Calculated properties

We ran DFT-r2SCAN on Ti2SnO6 (space group P-31m) and found that its magnetic moment is 0.00 μB/atom. We ran DFT-r2SCAN on BaK2F4(101) surface (space group I41/amd) and found that its surface energy is 0.43 J/m2. When InGeTe3 (space group P-31m) is calculated with r2SCAN+rVV10, the magnetic moment is 0.00 μB/atom. When Hf3GeO8 (space group I-42m) is calculated with r2SCANh, the magnetic moment is 0.00 μB/atom. When Tl2YBa(103) surface (space group P4/mmm) is calculated with DFT-r2SCAN, the surface energy is 0.66 J/m2. When Ga3Co2(01-12) surface (space group P-3m1) is calculated with DFT-r2SCAN, the work function is 4.67 eV. We ran DFT-r2SCAN on Al7Mg6 (space group R-3m) and found that its energy given off on taking up F2 is 11.48 eV per molecule and its mass that the first step takes up as F2 is 68.1 %. We ran DFT-r2SCAN on B2 IrSc(100) surface (space group Pm-3m) and found that its surface energy is 2.29 J/m2.